We ran HISS on O_i defect in amorphous In-Ga-Zn oxide, cation ratio In:Ga:Zn = 3:1:1 (where, in charge state 0, a peroxide bond joins an O lying 1.99 Å from Zn and 2.18 Å from In to an O lying 2.15, 2.24 and 2.64 Å from three In atoms, EF at the conduction band bottom, referenced to half the energy of O2) (remark: a learned potential made the glass; not checked against measurements, and a related check on crystals missed; a single hole may be bound too weakly; one site in one model) and found that its formation energy (charge -1) is 0.14 eV.
We ran r2SCAN+rVV10 on initially bare (110)-oriented GaAs after a surface uptake of 0.7 × 10¹⁴ HBr/cm² (1.35 nm² surface cell) (remark: from a provisional projection) and found that its mean ICOHP of the intact back bonds to As before the modification (surface Ga bonded to 1 Br of the added atoms) is -5.45 eV and its mean ICOHP of the intact back bonds to As after the modification (surface Ga bonded to 1 Br of the added atoms) is -4.80 eV.